{"compound": "CaPb2SnS4", "space_group": "P2/m", "method": "mBEEF", "volume [Å³/atom]": 26}
{"compound": "ordered Cs0.5Rb0.5LiSe", "space_group": "P4mm, tetragonal", "method": "DFT (LDA)", "calculated widest gap in the density of states around EF [eV]": 2.040, "calculated ε(lowest unoccupied) − ε(highest occupied) [eV]": 2.040}
{"compound": "NiAu5", "space_group": "C2/m, monoclinic", "system": "(100) face, thickness t = 17.5 Å", "method": "DFT-HSE06", "work function Φ [eV]": 5.0}
{"compound": "Au4Al", "space_group": "I4/m, tetragonal", "system": "neutral antisite Al on the Au sublattice (Al(Au)), 25-atom host supercell", "method": "DFT-r2SCAN", "electronic density of states near the Fermi level (within about 0.4 eV) [states/eV per atom]": 0.251}